With PBEsol on HSE06 bands + spin-orbit coupling, we obtain for GaBNP [P3m1] a μn (directional avg., T = 300 K) of 1012 cm²/(V s), a μe in the basal plane at 300 K of 877.1 cm²/(V s), a μn (∥ c, T = 300 K) of 1283 cm²/(V s), a mean electron mobility in the plane of strain at 300 K of 877.1 cm²/(V s), a cross-plane electron mobility (normal to the strained plane, 300 K) of 1283 cm²/(V s) and a one-third of the trace of the hole mobility tensor at 300 K of 206.8 cm²/(V s).
With PBEsol on HSE06 bands + spin-orbit coupling, we obtain for ZnSiN2 [#156] (under biaxial strain of -1% in the (0001) plane) a μn (directional avg., T = 300 K) of 468.0 cm²/(V s), a mean electron mobility in the plane of strain at 300 K of 481.2 cm²/(V s), a cross-plane electron mobility (normal to the strained plane, 300 K) of 441.5 cm²/(V s), a one-third of the trace of the hole mobility tensor at 300 K of 28.78 cm²/(V s), a mean in-plane hole mobility at 300 K (plane of strain) of 37.64 cm²/(V s) and a μp normal to the strained plane at 300 K of 11.05 cm²/(V s).
With PBEsol on HSE06 bands + spin-orbit coupling, we obtain for ordered Ge0.5Si0.5C [#115] (under biaxial strain of -1% in the (100) plane) (remark: doubtful) a μn (directional avg., T = 300 K) of 1429 cm²/(V s), a mean electron mobility in the plane of strain at 300 K of 1607 cm²/(V s), a cross-plane electron mobility (normal to the strained plane, 300 K) of 1073 cm²/(V s), a one-third of the trace of the hole mobility tensor at 300 K of 530.5 cm²/(V s), a mean in-plane hole mobility at 300 K (plane of strain) of 763.3 cm²/(V s) and a μp normal to the strained plane at 300 K of 64.84 cm²/(V s).
With PBEsol on HSE06 bands + spin-orbit coupling, we obtain for 3C-GaP (under biaxial strain of +0.8% in the (001) plane) a μn (directional avg., T = 300 K) of 443.0 cm²/(V s), a mean electron mobility in the plane of strain at 300 K of 595.8 cm²/(V s), a cross-plane electron mobility (normal to the strained plane, 300 K) of 137.6 cm²/(V s), a one-third of the trace of the hole mobility tensor at 300 K of 336.8 cm²/(V s), a mean in-plane hole mobility at 300 K (plane of strain) of 308.6 cm²/(V s) and a μp normal to the strained plane at 300 K of 393.1 cm²/(V s). In the lab, GaP (zincblende, F-43m) shows an electron mobility of 200 cm²/(V s) (300 K, donor density about 1e15 cm-3). In the lab, unstrained GaP (sphalerite, F-43m) shows a hole mobility of 150 cm²/(V s) (293 K).
Calculations on GaBPSb [P3m1] (+3% biaxial strain in the (0001) plane) with PBEsol on HSE06 bands + spin-orbit coupling yield a μn (directional avg., T = 300 K) of 785.4 cm²/(V s), a mean electron mobility in the plane of strain at 300 K of 1120 cm²/(V s), a cross-plane electron mobility (normal to the strained plane, 300 K) of 116.5 cm²/(V s), a one-third of the trace of the hole mobility tensor at 300 K of 1519 cm²/(V s), a mean in-plane hole mobility at 300 K (plane of strain) of 1942 cm²/(V s) and a μp normal to the strained plane at 300 K of 672.0 cm²/(V s).
With PBEsol on HSE06 bands + spin-orbit coupling, we obtain for wurtzite ZnO (under biaxial strain of -0.5% in the (0001) plane) a μn (directional avg., T = 300 K) of 316.8 cm²/(V s), a mean electron mobility in the plane of strain at 300 K of 337.8 cm²/(V s) and a cross-plane electron mobility (normal to the strained plane, 300 K) of 274.8 cm²/(V s). In the lab, unstrained ZnO (wurtzite, P63mc) shows an electron mobility of 200 cm²/(V s) (bulk).
With PBEsol on HSE06 bands + spin-orbit coupling, we obtain for ordered In0.5Ga0.5N [#115] a μn (directional avg., T = 300 K) of 2844 cm²/(V s), a μe in the basal plane at 300 K of 2924 cm²/(V s), a μn (∥ c, T = 300 K) of 2683 cm²/(V s), a one-third of the trace of the hole mobility tensor at 300 K of 119.1 cm²/(V s), an in-plane (ab) hole mobility at 300 K of 126.3 cm²/(V s) and a μh (∥ c, 300 K) of 104.6 cm²/(V s).